Within hybrid DFT (HSE06), URuB4 in Cmmm (+1% uniaxial strain along [001]) is found to have a near-Fermi-level density of states (DOS, window half-width ≈ 0.4 eV) of 0.333 states/eV per atom.
CaTeO4 in I41/a was studied in DFT (r2SCAN), where its lowest optical phonon frequency at Γ (imaginary shown as negative) equals 102.0 1/cm.
LiHTe in Pmc21 was studied in DFT (PBEsol), where its mean high-frequency relative permittivity equals 4.266, its orientationally averaged refractive index in the long-wavelength limit equals 2.065 and its lowest optical phonon frequency at Γ (imaginary shown as negative) equals 22.26 1/cm.
Cd2Hg4Se3S3 in P1 (biaxially strained by -1% in the (010) plane) was studied in PET-MAD-S 1.6 (machine-learned potential), where its mean atomic volume equals 27.4 Å3/atom.
Within PET-OMat-S (machine-learned potential), RuSn2 intermetallic in I4/mcm (uniaxial [100] strain of -1.6%) is found to have an elastic strain energy of 2.307 meV/atom and a stress along the uniaxial loading direction (positive for tension) of -2.358 GPa.
HfPdNiAl in P-3m1 was studied in SevenNet-0 (machine-learned potential), where its VRH shear modulus G equals 37.33 GPa, its modulus of elasticity (Hill average) equals 103.8 GPa, its elastic stiffness c11 equals 200.2 GPa, its elastic stiffness c12 equals 129.0 GPa, its elastic stiffness c13 equals 130.4 GPa and its elastic stiffness c33 equals 242.7 GPa.
PdPbF6 in R-3m was studied in N12, where its incompressibility equals 60 GPa.
Within DFT (PBEsol), La4Y4SnGe3C2 in Amm2 is found to have a near-Fermi-level density of states (DOS, window half-width ≈ 0.4 eV) of 0.307 states/eV per atom.
LaIr2Ga2 intermetallic in P4/nmm was studied in DFT (LDA), where its near-Fermi-level density of states (DOS, window half-width ≈ 0.2 eV) equals 0.456 states/eV per atom.
Within DFT (r2SCAN), InGaPAs in Pmm2 (biaxially strained by -1.6% in the (001) plane) is found to have a mean atomic volume of 23.8 Å3/atom.
Within hybrid DFT (HSE06), Mg2CdTe3 (magnesium cadmium telluride) in I4/mmm is found to have a calculated E_gap of 0.17 eV.
Cu6Sn intermetallic in R-3m (biaxially strained by +1.5% in the (10-10) plane) was studied in GFN1-xTB (tight binding), where its elastic strain energy equals 1.392 meV/atom and its mean in-plane stress (negative in compression) equals 1.014 GPa.
CsLiAg4Bi2 intermetallic in P3m1 was studied in MACE-MPA-0 (machine-learned potential), where its lowest optical phonon frequency at Γ (imaginary shown as negative) equals 10.55 1/cm.
Ta6MoW4Ni intermetallic in Imm2 was studied in MACE-MPA-0 (machine-learned potential) (remark: without LO-TO splitting), where its ω_max(Γ) equals 204 1/cm.
Mg2CdSn3O6 (magnesium cadmium tin oxide) in Cm was studied in HSE06+D3, where its minimum first-shell distance around Sn equals 2.087 Å and its maximum first-shell Sn–neighbour separation r_max equals 2.195 Å.
Fe5Ir intermetallic in Amm2 was studied in TM (remark: doubtful), where its net magnetic moment μ equals 0.06 μB/atom.